DFT results

RPBE on r2SCAN geometries run on Ta4N5 (space group I4/m), cobalt impurity atoms dissolved, Δμ_i ≤ 0 and vacancy E_f ≥ 0 as the only bounds on the rich limits, no limits from other compounds (remark: not checked against measurements; this route is in doubt) finished: Q_int (equilibrium, Ta-rich, from the most stable site) = 5.26 eV, Q_int (equilibrium, N-rich, from the most stable site) = 5.33 eV
ωB97M-V//ωB97X-D3(BJ) run on gas-phase dissociation ScCl2(NEtMe)⁺ (rearranged) → ScCl2⁺ + NEtMe (remark: not checked against measurements) finished: reaction energy for dissociation at 0 K = 3.01 eV
optB88-vdW//rev-vdW-DF2 run on AlH(CH3)2Cl(a) → Al(CH3)2Cl(a) + H(a) on CoAl(110)-Al/Co (remark: this method puts whole depositions too far uphill) finished: surface reaction energy ΔE, each adsorbate in its own cell = -0.34 eV
DFT (r2SCAN) run on B interstitial at the coincidence-lattice interface between Al3Sc(111) and Ru(0001), A = 0.87 nm² per solute, coincidence lattice of 3:13 surface meshes, azimuthal rotation 16.1°, Ru strained by 2.7% and 2.7% (remark: this method missed its lab check; an idealized interface, with no sites tried inside the Ru; the conductor would break within itself first) finished: change in ideal work of separation per segregant atom, Rice-Wang thermodynamic model, segregant on the Al3Sc fracture surface (negative if embrittling) = 0.34 eV, segregation-induced change in W_sep per unit area (solute staying on the Al3Sc fracture surface) = 0.06 J/m²
LC-ωPBE-D3(BJ)/SMD//B3LYP-D4 run on water attack on the SiN_x model cluster Si(NH2)F2-NHSiH3 in the aqueous phase with rupture of the Si–N bond, 3 additional explicit water molecules, pure water, associative mechanism (remark: this method missed its lab check) finished: ΔG(separated reactants → reactant complex) at 25 °C = 22.7 kJ/mol, Gibbs free energy of the first transition state (Si-O bond formation) relative to the separated reactants at 25 °C = 35.6 kJ/mol, relative free energy ΔG of the adduct IM1 at 25 °C (separated reactants taken as zero) = 20.5 kJ/mol, Gibbs energy ΔG of transition state 2 (transfer of hydrogen) relative to the infinitely separated reactants at 25 °C = 36.3 kJ/mol, ΔG(separated reactants → adduct Int2) at 25 °C = 34.0 kJ/mol, Gibbs free energy of the third intermediate (adduct) relative to the separated reactants at 25 °C = -35.4 kJ/mol
HSE06 on r2SCAN geometries run on amorphous InGaZnO4, Zn atom (neighbours O at 1.90, 1.96 and 2.02 Å; nearest metal In at 3.03 Å; 1.89 Å from the defect) at an O vacancy (charge +1; the missing O was bonded to 2 In and 2 Zn; nearest metals Zn at 1.9 Å, In at 2.1 Å, In at 2.4 Å, Ga at 3.0 Å and Zn at 3.4 Å) (remark: a learned potential made the glass; it may ionize in a larger cell; this form is never the stable one in HSE06) finished: s-orbital spin population in the atom's PAW sphere = 0.045 electrons, p-electron spin moment of the atom within its PAW sphere = 0.042 electrons, n_d↑ − n_d↓ in the atom's PAW sphere = 0.007 electrons
CCSD(T)//ωB97X-D3(BJ) run on unimolecular decomposition of ZnF(NH2)(g) to Zn(NH2)(g) and F(g) (remark: not checked against measurements) finished: ΔE_diss(0 K) = 5.52 eV
r2SCAN+rVV10 run on rock-salt polymorph of MgO, epitaxial (111) film fully strained on NbN, R-3m phase (remark: not checked against measurements) finished: avg. bond distance for Mg = 2.154 angstrom, shortest Mg–ligand distance = 2.154 angstrom, effective coordination number of Mg = 6, maximum displacement of magnesium atoms from their ideal sites = 0.00 angstrom, maximum displacement of oxygen atoms from their ideal sites = 0.00 angstrom
DFT-PBEsol run on rhombohedral perovskite LaAlO3, vacancy-assisted diffusion of substitutional nitrogen on oxygen sites, path: the lowest for long-range travel, charge +1 (remark: rough, as the host's stress is far from linear; a rival form or path lies close; an unconfirmed saddle; not checked against measurements) finished: pressure derivative of the migration barrier, dE_m/dP = 3.6 Å³, slope of migration energy vs. tensile biaxial strain in the (001) plane = -59 meV/%, smallest signed change in migration barrier per unit tensile strain over all orientations, uniaxial stress along [100] = -87 meV/%, maximum strain derivative of the migration barrier over orientations, uniaxial stress along [100] (tensile strain positive) = 43 meV/%
ωB97M-V//r2SCAN+rVV10 run on Ta(NtBu)(NEt2)3 adsorbed on Si(100)-(2×1), with one OH and one H on each dimer, and every OH on the same side of the row, associative (non-dissociative) adsorption at 0.42 nm⁻² (remark: not checked against measurements; at best metastable, as a reacted form is lower in r2SCAN+rVV10) finished: adsorption energy E_ads (negative = exothermic) = -1.17 eV
DFT (LDA) run on wurtzite AlN with Sc on 33.3% of the cation sites, (0001) film at +1% biaxial strain, one quasi-random Al32Sc16N48 cell (remark: the same calculation in r2SCAN+rVV10 missed its lab check) finished: ε∞ (E ⊥ c) = 5.38, ε_zz^∞ (z ∥ c) = 5.72
scalar-relativistic Hartree-Fock run on free pair of neutral carbon and oxygen atoms, spin treatment: unrestricted, state: lowest found (remark: unlike r2SCAN's) finished: net unpaired electron count at an internuclear distance of 0.2 Å = 2, net unpaired electron count at an internuclear distance of 0.35 Å = 2
r2SCAN+rVV10 run on a free-standing (100) film of 6 cation layers cut from monoclinic (P21/c) Hf0.5Zr0.5O2, Hf and Zr in alternate planes, at -3% biaxial strain, bare (remark: not checked against measurements) finished: layer-averaged cation Bader charge (cation layer 1 from the surface, mean of top and bottom) = 2.58 e, layer-averaged cation Bader charge (cation layer 2 from the surface, mean of top and bottom) = 2.65 e, layer-averaged cation Bader charge (cation layer 3 from the surface, mean of top and bottom) = 2.66 e
PBEsol + Boltzmann transport with a constant mean free path run on Ni5Ga3Sn2 (space group Cmcm), structure optimized with r2SCAN, axes chosen so that b > c > a (remark: the same calculation in r2SCAN missed its lab check; so anisotropic that a polycrystal's value can lie far from the mean) finished: n_H(295 K) from the magnitude of the mean Hall coefficient = 5.59 ×10²² cm⁻³, μ_H(295 K) per nm of mean free path = 0.854 cm²/(V s)
r2SCAN+rVV10 + SOC run on free-standing monolayer 2H-WS2 (remark: such values missed their lab check) finished: valence band maximum vs. vacuum = -5.72 eV
ωB97M-V//ωB97X-D3(BJ) run on WO2F⁻(g) → WOF(g) + O⁻(g) (remark: not checked against measurements) finished: reaction energy for dissociation at 0 K = 8.17 eV